According to WC, Ba4Cu in Pm-3m (lattice fixed to that of Ba4Pt) has a density of states within about 0.2 eV of the Fermi level of 1.206 states/eV per atom.

At the r²SCAN+SOC level, SrNb2Cu2 in I4/mmm shows a formation energy of 0.34 eV per atom.

According to DFT (PBEsol), K4ZnSb2 in R-3m (remark: doubtful) has a mean electronic relative permittivity of 5.319, a mean lattice thermal conductivity at 300 K of 0.825 W/(m K), a lattice thermal conductivity across the c axis at 300 K of 0.867 W/(m K), a lattice thermal conductivity along the c axis at 300 K of 0.741 W/(m K), a mean lattice thermal conductivity at 300 K with a single isotope of each element of 0.826 W/(m K) and a long-wavelength refractive index (mean over directions) of 2.306.

According to r2SCAN meta-GGA, BaEu4Sc in P4/mmm has a volume of 43.2 Å³ per atom.

According to DFT-LDA, rock-salt InP in Fm-3m (-2.25% uniaxial strain along [111], other dimensions held) has a calculated band gap of 0.00 eV. Measurements on unstrained InP (F-43m) find a band gap of 1.34 eV (298 K).

At the r2SCAN meta-GGA level, Pd5Cd in P4/mmm shows a lowest optical phonon at the zone centre (negative if imaginary) of 69.77 cm⁻¹.

At the DFT (PBEsol) level, Sr2CaAg3 in P4/mmm (remark: without LO-TO splitting) shows a highest zone-center phonon frequency of 167 cm⁻¹.

According to DFT (PBEsol), CaMgLaWO6 in Cm has an elastic Debye temperature of 395.1 K.

At the rVV10 level, Hf2TaSe4Te2 in P3m1 shows a bulk modulus of 35 GPa.

At the MACE-MPA-0 (machine-learned potential) level, Zr2Ru3PtSi3 in Amm2 shows a volume of 15.3 Å³ per atom.

According to r2SCAN meta-GGA, NiAs-type scandium monotelluride (-2% isotropic strain within the (11-20) plane) has a lattice constant a of 4.098 Å, a lattice constant c of 6.785 Å, a density of 5.691 g/cm³, a mean distance to the nearest neighbour of 2.917 Å, a shortest distance from Sc to its first shell of neighbours of 2.917 Å and a longest distance from Sc to its first shell of neighbours of 2.939 Å. In the lab, unstrained ScTe (NiAs type, P63/mmc) shows a = 4.12, c = 6.748 Å (298 K). In the lab, unstrained ScTe (hexagonal, P63/mmc) shows a density of 5.65 g/cm³ (298 K).

According to r2SCAN meta-GGA, Be2Cd2HgTe5 in R3m has a lowest optical phonon at the zone centre (negative if imaginary) of 16.59 cm⁻¹.

According to DFT (PBEsol), Cs2RbSbF6 in R3 (remark: doubtful: two programs disagree under PBEsol) has a hole mass (harmonic mean over directions) of 4.675 m_e.

At the rMS-RPBEl level, V3Si2 in P4/mbm shows a density of states within about 0.2 eV of the Fermi level of 0.814 states/eV per atom.

At the DFT (PBEsol) level, MgHgZnS3 in Imm2 shows a transverse speed of sound in a polycrystal of 2.068 km/s and an elastic Debye temperature of 246.3 K.

At the PET-OMat-S (machine-learned potential) level, NiCN2 (nickel carbodiimide) in P-6m2 (under 8 GPa) shows a highest zone-centre vibration of the computed cell of 1996 cm⁻¹.